DFT results

According to LAK on r2SCAN geometries, an In atom (bonded to 5 O; 3.81 Å from the defect) at an O vacancy (charge +2; the missing O was bonded to 2 Ga and 1 Zn; nearest metals Zn at 2.2 Å, Ga at 2.3 Å, Ga at 2.3 Å, Ga at 3.0 Å and Ga at 3.2 Å) in amorphous InGaZnO_x (In/Ga/Zn molar ratio 1/2/1) (remark: such values missed their lab check, which had only other elements; a learned potential made the glass; the sign means little, as η is near 1) has a QCC C_Q for In-115 of -264 MHz.

According to DFT (LDA), h-BN-like Ga₀.₇₅Sc₀.₂₅N with 16.7% In substitution on the cation sublattice, layers constrained to be planar (σ = 0, single SQS configuration, Ga₂₈Sc₁₂In₈N₄₈) (remark: not checked against measurements) has a ΔE relative to wurtzite of 230.7 meV per formula unit.

At the r2SCAN-D4/SMD//B3LYP-D4 level, aqueous-phase acid hydrolysis by H₃O⁺ of the Si–O linkage in tin silicate modeled as the cluster Si(OH)₃-OSn(OH)₃ (1 M etchant, 3 more waters treated explicitly, associative channel) (remark: this method missed its lab check; the change with temperature is unreliable; the metal has fewer neighbors than in many solids, so may react far more easily than its film; the metal may hold too few waters; forms with a further bridge, which can be much lower, were left out) shows a log10 of the per-bond transition state theory rate in s⁻¹ at 80 °C in 1 M etchant of 3.9 and a log10 of the per-bond transition state theory rate in s⁻¹ at 160 °C in 1 M etchant of 5.6.

According to r2SCAN+rVV10//rev-vdW-DF2, *N2H4 → *NH2NH + *H on NH*-precovered Ir(111), 7.8 NH* nm⁻² (lateral cell area: 1.03 nm²) (remark: the same calculation in rev-vdW-DF2 missed its lab check on clean surfaces' barriers; any barrier to entering the layer is left out) has an apparent activation barrier, referenced to the gas-phase reactant of -0.10 eV.

According to PBEsol ΔSCF on r2SCAN+rVV10 geometries, a surface N atom (bonded to H and Al, and to Hf of the adsorbate; accepting an H bond from N, donating an H bond to N; level with the adsorbate-free surface's top heavy atom) beside the adsorbed product of the step N-H* + HfCl4 → N-HfCl3* + HCl on AlN(10-10) fully covered with Al-NH₂ and N-H groups (one NH₂ per top Al, one H per top N) (adsorbed at a surface density of 1.08 × 10¹⁴ per cm²) (remark: its lab check passed, but had no case like this; the product may have lower forms) has a N 1s BE (vs. E_vac of the adsorbate-free surface, one-point calibration to experiment) of 400.79 eV and a N 1s relative binding energy (substrate line set to zero) of -0.15 eV.

At the PW6B95-D3(BJ)//ωB97X-D3(BJ) level, the gas-phase reaction HfCl4 + Si(CH3)(OSiH3)3 → Hf(CH3)Cl3 + SiCl(OSiH3)3 (second reactant: a molecular model of a methyl; surface modeled: a low-k organosilicate) (remark: not checked against measurements; another of the model's groups binds in the highest saddle, which may lie too low) shows a ΔH‡ (298 K, singlet path, vs. separated reactants) of 113.6 kJ/mol.

According to DFT (PBEsol), randomly placed Si atoms on Hf sites in HfN (Fm-3m) (2.9 per 100 lattice sites, or 6% of the Hf sites) has a root-mean-square displacement of atoms from their ideal lattice positions of 0.10 Å and a largest principal strain against the perfect crystal at equal volume (in any cell, uncertain by up to 2 points) of 0.2 %.

According to HISS, a carbon-on-oxygen substitution in alpha-quartz SiO₂ (spin magnetic moments of 0 and 1 μB in charge states +2 and +1, respectively) (remark: one charge is never the lowest (negative U); such barriers missed their lab check, and real ones can be far lower) has a classical hole-capture energy barrier from the crossing of the configuration-coordinate curves, initial charge +1 of 0.24 eV and a Marcus-theory energy barrier to hole capture, initial charge +1 of 0.22 eV.

According to optB88-vdW//rev-vdW-DF2, Ti(NH)Cl adsorbed on N/Ti-terminated TiN(100) (remark: the same calculation in rev-vdW-DF2 missed its lab check) has a ΔEf [Ti(s), HCl(g), NH₃(g), H₂(g) reference] of -2.72 eV.

At the DFT (r2SCAN) level, Fe on Pt's site at the intrinsic stacking fault on (111) in Pt (Fm-3m) (remark: this method probably overstates the magnetism) shows a Bader charge on Fe at the site closest to the fault plane of 1.06 e, a shortest interatomic distance from Fe at the site adjacent to the fault plane (closest site) of 2.745 Å, an iron Bader net charge away from the fault (bulk-like site) of 1.06 e, a shortest bond length of Fe in the bulk-like region away from the fault of 2.734 Å and a relaxation volume far from the fault of -2.2 Å³.

According to r2SCAN+rVV10, the band of the Ru-O stretch of O bonded to Mo and Ru (the lower in wavenumber of 2 such; one mode per cell) at the reacting site after the step MoO2Cl2 → MoO2Cl* + Cl* on adsorbate-free Ru(0001) (in-plane cell area of 1.0 nm²) (remark: such values missed their lab check in r2SCAN+rVV10; the product may have lower forms) has a harmonic frequency of 389 cm-1.

According to PBEsol + Boltzmann transport with a constant mean free path, Li₃Au (Fm-3m) (r²SCAN geometry) (remark: the same calculation in r2SCAN missed its lab check; the lattice has imaginary phonons at 295 K in one or more functionals; the mean Hall coefficient's sign depends on the scattering that is assumed) has an ordinary Hall coefficient R0 in the weak-field limit at 295 K (negative for electron-like carriers) of -0.276 ×10⁻¹⁰ m³/C.

According to HSE06+rVV10 on r2SCAN+rVV10 geometries, one Ag atom on free-standing monolayer h-BN with a single B vacancy, at 2% biaxial tension (where it lands, in a periodic sheet of 71 atoms) has an energy of the highest occupied state referenced to the atom-side vacuum level of -6.27 eV and an energy of the lowest unoccupied state referenced to the atom-side vacuum level of -3.81 eV.

According to DFT (r2SCAN), Mg located at the Σ7 (321)[-111] symmetrical tilt grain boundary in body-centred cubic Mo (solute coverage of one atom per 0.93 nm²) (remark: only its sign was checked against measurements) has a Rice-Wang change in work of separation per solute atom, solute at its most stable site on either fracture surface (negative if embrittling) of -1.29 eV and a ΔW_sep per unit area with the solute on its preferred fracture surface, at the most stable site of -0.22 J/m2.

At the PBEsol ΔSCF on r2SCAN geometries level, a vacancy of O next to a vacancy of Si in Si2N2O (Cmc21) (charge -2, atom: Si with 3 N at 1.62 to 1.77 Å and 1 O at 1.67 Å, 3.0 Å from the defect) (remark: such values missed their lab check; the frozen core may make Si's shifts 10 to 20% too large) shows a Si 2p core-level shift relative to the perfect crystal of -2.42 eV.

At the ωB97M-V/SMD//B3LYP-D4 with no outer waters level, the aqueous half-reaction [MoOF4(OH)]²⁻ + H⁺ + e⁻ ⇌ [MoF4(OH)2]²⁻ (remark: this method missed its lab check; the method's mean absolute error on like measurements is 0.49 V) shows an E°_red (vs. SHE) of -0.21 V.

According to ωB97M-V//r2SCAN+rVV10 with a CCSD(T) cluster correction, the reaction BH3(g) + H* → BH2* + H2(g) (exchange with a surface group; the two bonds swap partners) at a surface Si atom that is rebonded to a step on H-covered Si(001)-2×1 with rebonded SB steps (4.73 nm² cell) (remark: not checked against measurements; other bonds change too) has a reaction energy from separated reactants to separated products of -0.54 eV, an energy of the adsorbed products relative to the separated reactants, before desorption of -0.59 eV and an E_des of the gaseous product of 0.06 eV.

According to RPBE on rescaled rev-vdW-DF2 geometries, Si-doped Ti(0001) (one substitutional Si in the topmost layer) (remark: the same calculation in rev-vdW-DF2 missed its lab check on pure metals; magnetic, but relaxed without spin) has a formation energy of substitutional Si on the Ti site (referenced to the elemental solids) of -1.97 eV and a segregation energy E_seg with respect to the same type of site at a depth of 4.5 Å (negative if this site is favoured) of -0.44 eV.

At the r2SCAN+rVV10 level, the reaction Si-Si + H2O → Si-OH + H-Si of one molecule with one Si-Si bond in Si-rich a-SiN:H with 13 at.% H (Si₅₂N₅₆H₁₆ model) (arithmetic mean across 3 typical bonds) (remark: this method missed its lab check on reaction energies; the glass is a bond-switching model; many such bonds gave no path; at some sites the attacked bond doesn't fully break) shows a net reaction energy E_rxn (reference: molecule in vacuum and empty glass matrix, negative values favorable) of -0.04 eV.

According to ωB97M-V/SMD//B3LYP-D4, the third transition state in the aqueous cleavage of the Si-N bond of Si(OH)3-NH2 (a cluster model of silicon nitride) by F⁻ (2 further explicit waters, etchant at 1 mol/L, associative path; at this point: H transfer) has a bond order (Wiberg) of the Si–N linkage to the departing fragment of 0.39, an IAO atomic charge at the Si centre of 1.87 e and an IAO charge on the leaving N of -0.78 e.

According to rev-vdW-DF2//r2SCAN+rVV10, an inhibitor layer of 1-hexene (bound by BuCHCH2 → C6H11* + ½ H2) on clean copper (111) surface (A = 1.48 nm² per cell) (remark: r2SCAN+rVV10 missed its lab check on layers' densities and losses; the full layer is unfavourable at 200 °C and 100 Pa) has a saturation coverage θ_sat (filled until no sites remain or further molecules gain over 0.5 eV less than the first) of 2.7 molecules per nm².

According to rev-vdW-DF2, IrI₃ adsorbate on IrSi(011) with Si termination, indexed with axes b < a < c has a ΔZPE_ads of 0.02 eV, a q_ads (Bader) of -0.99 e, a change in work function due to adsorption of one adsorbate per 1.57 nm² of 0.04 eV and a highest harmonic vibrational frequency of the adsorbate of 157 cm-1.

According to HSE06 on r2SCAN geometries, an In atom (neighbours O at 2.07, 2.10, 2.15, 2.19 and 2.40 Å; nearest metal Zn at 3.31 Å; 3.0 Å from the defect) at interstitial H (charge +1; as a hydroxyl; nearest metals Zn at 2.3 Å, Zn at 2.3 Å, In at 2.6 Å, Ga at 2.8 Å and In at 3.0 Å) in amorphous InGaZnO_x (In/Ga/Zn molar ratio 2/1/1) (remark: such values missed their lab check, which had only other elements; a learned potential made the glass) has a QCC C_Q for In-115 of 384 MHz and an EFG asymmetry parameter η of 0.84.

According to r2SCAN + Boltzmann transport with a constant relaxation time, IrIn₃ (P4₂/mnm) (r²SCAN geometry) (remark: this method missed its lab check on Hall coefficients for a constant mean free path; the mean Hall coefficient's sign depends on the scattering that is assumed) has a normal Hall coefficient at 295 K (low field along a, negative for n-type conduction) of -1.03 ×10⁻¹⁰ m³/C, a low-field ordinary Hall coefficient RH at 295 K for B ∥ c of -23.1 ×10⁻¹⁰ m³/C and a direction-averaged ordinary low-field Hall coefficient RH at 295 K (negative for electrons) of -8.39 ×10⁻¹⁰ m³/C.